Calculated properties

The (110) facet of NiCu6Zn8 intermetallic in Pm-3m (slab: large) was studied in r2SCAN, where its r²SCAN adsorption energy of H equals -0.34 eV, its r²SCAN adsorption energy of S equals -1.67 eV and its difference in adsorption energies (H minus S) at the r²SCAN level equals 1.33 eV. Within r2SCAN, the (001) facet of iron nickel rhodium arsenide (Fe2NiRhAs8) in P-1 (slab: large) is found to have a r²SCAN adsorption energy of H of -0.31 eV, a r²SCAN adsorption energy of O of 0.97 eV and a difference in adsorption energies (H minus O) at the r²SCAN level of -1.27 eV.